Simulation summary

Tm2Ir2Cu (space group Immm), (103) surface by r2SCAN meta-GGA → surface energy 1.70 J/m²
Zn2SnSiP4(1 0 1) slab (space group I-4) by r2SCAN+rVV10 → surface energy 1.05 J/m²
BaGe2P2(1 1 0) slab (space group P4_2mc) by r2SCAN meta-GGA (remark: may be polar) → surface energy 0.77 J/m²
In5Bi3(1 1 4) slab (space group I4/mcm) by RPBE → surface energy 0.17 J/m²
BaLaGa3O7(1 0 0) slab (space group Cmm2) by r2SCAN meta-GGA → surface energy 1.27 J/m²
Cu2CdSiTe3S(0 1 0) slab (space group Cm) by r2SCAN+rVV10 → surface energy 0.62 J/m²
PbHg7Zn8S16(0 1 -1) slab (space group P1) by r2SCAN meta-GGA (remark: perhaps lowered by a distortion) → surface energy 0.34 J/m²
V6GeSi(1 0 0) slab (space group Pm-3) by r2SCAN meta-GGA → surface energy 2.36 J/m²
TiCoPt (space group Cmcm), (101) surface by r2SCAN meta-GGA → surface energy 2.14 J/m²
ThFe2Co3(1 1 0) slab (space group Cmmm) by r2SCAN meta-GGA → surface energy 1.78 J/m²
Tb4CuS3(2 0 1) slab (space group Cmmm) by r2SCAN meta-GGA → surface energy 0.80 J/m²
SnGe2O6(1 1 0) slab (space group C2/c) by r2SCAN meta-GGA → surface energy 0.93 J/m²